Calculated properties

We ran hybrid DFT (HSE06) on SnTi₃ in Pm3̄m, #221 (under biaxial strain of -0.8% in the (001) plane) (remark: doubtful) and found that its average electron speed at the Fermi level is 2.308 10⁵ m/s.

We ran r2SCAN+D3(BJ)-ATM+SOC on BaCa2Sn in Cmcm (-0.8% biaxial strain in the (001) plane) and found that its average DOS within approximately ±0.2 eV of the Fermi level is 0.355 states/eV per atom, its strain energy Es is 0.268 meV atom⁻¹ and its average in-plane stress (tensile positive) is -0.303 GPa.

When CdPbSe₄Sn₂ in I4/mmm, #139 is calculated with SCAN+rVV10, the average DOS within approximately ±0.2 eV of the Fermi level is 0.052 states/eV per atom.

We ran rev-vdW-DF2 on Ga₄Ge₃Sr in P4/mmm, #123 (remark: doubtful: it includes the strain energy of another functional's geometry) and found that its heat of formation is -0.1 eV per atom.